Calculated properties

crystal  space group  functional  result
NaGdTi2O6  Pmn21  r2SCAN  electron density of states mass 1.4 m_e; effective density of conduction states at 300 K 4.3e+19 per cm³; distance to the next conduction band of its spin 0.03 eV; distance to the conduction bottom of the other spin 0.02 eV; hole mass 5.2 m_e; hole density of states mass 8.9 m_e
Sr5Fe3F19  Cc  r²SCAN+U  electron density of states mass 26 m_e; effective density of conduction states at 300 K 3.3e+21 per cm³; distance to the next conduction band of its spin 0.02 eV; hole density of states mass 17 m_e; effective density of valence states at 300 K 1.8e+21 per cm³; distance to the next valence band of its spin 0.02 eV
Rb2CrO3  C2/c  r²SCAN+U  electron density of states mass 7.6 m_e; effective density of conduction states at 300 K 5.3e+20 per cm³; distance to the next conduction band of its spin 0.05 eV; distance to the conduction bottom of the other spin 0.79 eV; hole mass 20 m_e; hole density of states mass 8.2 m_e
BaMgBiF  P4/nmm  r²SCAN+rVV10  electron density of states mass 0.43 m_e; effective density of conduction states at 300 K 7.1e+18 per cm³; distance to the next conduction band 0.59 eV; hole mass 0.54 m_e; hole density of states mass 3.7 m_e; effective density of valence states at 300 K 1.8e+20 per cm³
TlUS3  Pm-3m  r²SCAN+rVV10  electron density of states mass 7.9 m_e; effective density of conduction states at 300 K 5.6e+20 per cm³; distance to the next conduction band of its spin 0.00 eV; hole mass 0.62 m_e; hole density of states mass 4.3 m_e; effective density of valence states at 300 K 2.3e+20 per cm³
Tl2MoO2F4  Ama2  r2SCAN  electron density of states mass 6.2 m_e; effective density of conduction states at 300 K 3.9e+20 per cm³; distance to the next conduction band 0.02 eV; hole mass 2.2 m_e; hole density of states mass 6.9 m_e; effective density of valence states at 300 K 4.6e+20 per cm³
C10H13NOS  P-1  r²SCAN+rVV10  electron density of states mass 4.9 m_e; effective density of conduction states at 300 K 2.7e+20 per cm³; distance to the next conduction band 0.14 eV; hole mass 2.3 m_e; hole density of states mass 3.9 m_e; effective density of valence states at 300 K 2e+20 per cm³
Dy2CF2  P-3m1  r2SCAN  electron density of states mass 1.3 m_e; effective density of conduction states at 300 K 3.9e+19 per cm³; distance to the next conduction band 3.04 eV; hole mass 2.3 m_e; hole density of states mass 8.1 m_e; effective density of valence states at 300 K 5.8e+20 per cm³
Cs2VW3O12  R-3m  r²SCAN+U  electron density of states mass 1.4 m_e; effective density of conduction states at 300 K 3.9e+19 per cm³; distance to the next conduction band of its spin 0.00 eV; distance to the conduction bottom of the other spin 0.32 eV; hole mass 3.6 m_e; hole density of states mass 1.8 m_e
K4Ge9O20  I41/a  r2SCAN  electron density of states mass 0.42 m_e; effective density of conduction states at 300 K 6.9e+18 per cm³; distance to the next conduction band 1.25 eV; hole density of states mass 34 m_e; effective density of valence states at 300 K 4.9e+21 per cm³; distance to the next valence band 0.00 eV
K2Cu2PaS4  C2/m  r2SCAN  electron density of states mass 2.8 m_e; effective density of conduction states at 300 K 1.2e+20 per cm³; distance to the next conduction band of its spin 0.07 eV; hole mass 0.70 m_e; hole density of states mass 1.5 m_e; effective density of valence states at 300 K 4.6e+19 per cm³
CuMgMn3O8  C2/m  r²SCAN+U  electron density of states mass 1.4 m_e; effective density of conduction states at 300 K 4.4e+19 per cm³; distance to the next conduction band of its spin 0.49 eV; distance to the conduction bottom of the other spin 1.59 eV; hole mass 1.9 m_e; hole density of states mass 1.6 m_e
Cu2SiSeS2  Imm2  r2SCAN  electron density of states mass 0.84 m_e; effective density of conduction states at 300 K 1.9e+19 per cm³; distance to the next conduction band 1.73 eV; hole mass 0.85 m_e; hole density of states mass 2.1 m_e; effective density of valence states at 300 K 7.7e+19 per cm³
KFe(SO4)2  C2/m  r²SCAN+U  electron density of states mass 26 m_e; effective density of conduction states at 300 K 3.2e+21 per cm³; distance to the next conduction band of its spin 0.04 eV; hole mass 5.9 m_e; hole density of states mass 6.5 m_e; effective density of valence states at 300 K 4.2e+20 per cm³
C24H18N10O10  P-1  r²SCAN+rVV10  electron density of states mass 4.5 m_e; effective density of conduction states at 300 K 2.4e+20 per cm³; distance to the next conduction band 0.03 eV; hole density of states mass 18 m_e; effective density of valence states at 300 K 1.9e+21 per cm³; distance to the next valence band 0.59 eV
VCl2F2  P2/c  r²SCAN+U+rVV10  electron density of states mass 6.2 m_e; effective density of conduction states at 300 K 3.9e+20 per cm³; distance to the next conduction band of its spin 0.00 eV; distance to the conduction bottom of the other spin 0.90 eV; hole mass 3.8 m_e; hole density of states mass 3.9 m_e
Sr3HgPtO6  R-3c  r2SCAN  electron density of states mass 0.49 m_e; effective density of conduction states at 300 K 8.5e+18 per cm³; distance to the next conduction band 1.09 eV; hole mass 1.9 m_e; hole density of states mass 4.3 m_e; effective density of valence states at 300 K 2.3e+20 per cm³
GaCrSe3  Pnma  r2SCAN  electron density of states mass 6.8 m_e; effective density of conduction states at 300 K 4.5e+20 per cm³; distance to the next conduction band of its spin 0.00 eV; hole mass 2.7 m_e; hole density of states mass 2.8 m_e; effective density of valence states at 300 K 1.2e+20 per cm³
In2GaCrBr6  R-3  r²SCAN+U+rVV10  electron density of states mass 4.3 m_e; effective density of conduction states at 300 K 2.3e+20 per cm³; distance to the next conduction band of its spin 0.04 eV; hole mass 0.46 m_e; hole density of states mass 0.80 m_e; effective density of valence states at 300 K 1.8e+19 per cm³
Cu2CoCrO4  P-3m1  r²SCAN+U  electron density of states mass 4.5 m_e; effective density of conduction states at 300 K 2.4e+20 per cm³; distance to the next conduction band of its spin 0.02 eV; hole mass 4.7 m_e; hole density of states mass 10 m_e; effective density of valence states at 300 K 8.1e+20 per cm³
C12H12AgN3O3S  P-1  r²SCAN+rVV10  electron density of states mass 9.2 m_e; effective density of conduction states at 300 K 7e+20 per cm³; distance to the next conduction band 0.01 eV; hole density of states mass 16 m_e; effective density of valence states at 300 K 1.6e+21 per cm³; distance to the next valence band 0.00 eV
MgTa2N4  Cmcm  r2SCAN  electron density of states mass 1.1 m_e; effective density of conduction states at 300 K 2.8e+19 per cm³; distance to the next conduction band 0.12 eV; hole mass 0.50 m_e; hole density of states mass 0.47 m_e; effective density of valence states at 300 K 8.1e+18 per cm³
Rb3NiF7  P4/mbm  r²SCAN+U  electron density of states mass 33 m_e; effective density of conduction states at 300 K 4.8e+21 per cm³; distance to the next conduction band 0.00 eV; hole mass 5.2 m_e; hole density of states mass 21 m_e; effective density of valence states at 300 K 2.5e+21 per cm³
Co3Mn3V2O16  P1  r²SCAN+U  electron density of states mass 13 m_e; effective density of conduction states at 300 K 1.1e+21 per cm³; distance to the next conduction band of its spin 0.05 eV; distance to the conduction bottom of the other spin 0.05 eV; hole mass 8.7 m_e; hole density of states mass 7.6 m_e
BaPoO3  P21/m  r2SCAN  electron density of states mass 2.5 m_e; effective density of conduction states at 300 K 9.9e+19 per cm³; distance to the next conduction band 1.16 eV; hole mass 0.40 m_e; hole density of states mass 2.0 m_e; effective density of valence states at 300 K 6.8e+19 per cm³
NaLiTlF5  C2/c  r2SCAN  electron density of states mass 0.84 m_e; effective density of conduction states at 300 K 1.9e+19 per cm³; distance to the next conduction band 1.50 eV; hole mass 8.6 m_e; hole density of states mass 16 m_e; effective density of valence states at 300 K 1.6e+21 per cm³
YCuSe2  Pnma  r2SCAN  electron density of states mass 2.1 m_e; effective density of conduction states at 300 K 7.9e+19 per cm³; distance to the next conduction band 0.00 eV; hole mass 0.89 m_e; hole density of states mass 0.90 m_e; effective density of valence states at 300 K 2.2e+19 per cm³
Na3Li2AgCl6  C2/m  r2SCAN  electron density of states mass 0.46 m_e; effective density of conduction states at 300 K 7.8e+18 per cm³; distance to the next conduction band 1.92 eV; hole mass 4.8 m_e; hole density of states mass 6.3 m_e; effective density of valence states at 300 K 3.9e+20 per cm³
PuBr2Cl6  C2/c  r²SCAN+rVV10  electron density of states mass 10 m_e; effective density of conduction states at 300 K 8.1e+20 per cm³; distance to the next conduction band of its spin 0.00 eV; distance to the conduction bottom of the other spin 1.12 eV; hole mass 4.3 m_e; hole density of states mass 5.8 m_e
Li7Co3Mn2O12  C2/m  r²SCAN+U  electron density of states mass 5.3 m_e; effective density of conduction states at 300 K 3e+20 per cm³; distance to the next conduction band of its spin 0.06 eV; distance to the conduction bottom of the other spin 0.45 eV; hole mass 4.9 m_e; hole density of states mass 15 m_e
CsTl2U3S8  Cm  r²SCAN+rVV10  electron density of states mass 5.1 m_e; effective density of conduction states at 300 K 2.9e+20 per cm³; distance to the next conduction band of its spin 0.00 eV; distance to the conduction bottom of the other spin 1.00 eV; hole mass 8.2 m_e; hole density of states mass 7.4 m_e
La3AlVS7  P63  r2SCAN  electron density of states mass 8.4 m_e; effective density of conduction states at 300 K 6.1e+20 per cm³; distance to the next conduction band of its spin 0.00 eV; hole mass 2.8 m_e; hole density of states mass 5.0 m_e; effective density of valence states at 300 K 2.8e+20 per cm³